Simulation summary

| crystal | symmetry | system | method | remark | result |
|---|---|---|---|---|---|
| V₂SnO₆ | P3̄1m | ferromagnetic (0001) sheets with alternating magnetization | r²SCAN | - | volume 10.4 Å³ per atom |
| Li₁₂As₂BiP | Imm2 | under uniaxial strain of -1.2% in the [010] direction | r²SCAN | - | longest distance from Bi to its first shell of neighbours 2.936 Å; mean transverse strain 0.026 % |
| BiS₂ | C2/m | under uniaxial strain of -1.6% in the [001] direction | r2SCAN+D3(BJ) | - | lattice constant a 15.79 Å; lattice constant b 4.030 Å; lattice constant c 11.23 Å; density 6.378 g/cm³; mean distance to the nearest neighbour 2.433 Å; shortest distance from Bi to its first shell of neighbours 2.621 Å |
| Mo2Ru3Co3 | Amm2 | - | TM | - | density of states within about 0.2 eV of the Fermi level 0.814 states/eV per atom |
| CSe2 | P42/mnm | - | PET-OMAD-S+D3(BJ) (machine-learned potential) | - | volume 26.1 Å³ per atom |
| FeCoPb | P6₃/mmc | - | r²SCAN | - | net moment 1.40 μB per atom |
| AlSiO₃ | P3̄1m | - | HSE06 | - | lattice constant a 4.710 Å; lattice constant c 5.586 Å; density 3.190 g/cm³; mean distance to the nearest neighbour 1.706 Å; shortest distance from O to its first shell of neighbours 1.660 Å; longest distance from O to its first shell of neighbours 1.660 Å |
| Au5BiS4 | P-1 | - | r²SCAN | - | density of states within about 0.2 eV of the Fermi level 0.024 states/eV per atom |
| PtNi₇ | P6̄m2 | - | EAM (force field) | without LO-TO splitting | top optical phonon 305 cm⁻¹ |
| Ti₃FeO₆ | Cmc2₁ | - | GGA-PBEsol | - | volume 9.4 Å³ per atom |
| Hf₂S₃Se | Fmm2 | under 12 GPa | r²SCAN | - | density of states within about 0.2 eV of the Fermi level 0.397 states/eV per atom |
| MgCo2O4 | Fd-3m | - | PET-OMat-S (machine-learned potential) | - | shear modulus (Hill average) 70.08 GPa; Young's modulus (Hill average) 186.7 GPa; elastic constant C11 242.8 GPa; elastic constant C12 156.1 GPa; elastic constant C44 96.68 GPa; Poisson's ratio (Hill average) 0.332 |
| Ta₂ReS₄Se₂ | P3m1 | - | r2SCAN+D3(BJ) | - | energy of formation -0.92 eV per atom |
| Ga4AlAs3Sb2 | Imm2 | - | HSE06 | - | calculated smallest direct gap 1.008 eV |
| Cs₂SiH₆ | Fm3̄m | under uniaxial strain of -1% in the [001] direction | GAM | - | mean electron mass 0.45 electron masses |
| CoNi₅ | P4/mmm | (001) in-plane biaxial strain of +1% | HSE06 | - | density of states within about 0.2 eV of the Fermi level 0.417 states/eV per atom; spin polarisation near the Fermi level -54.24 %; largest spin moment on one atom 2.148 μB |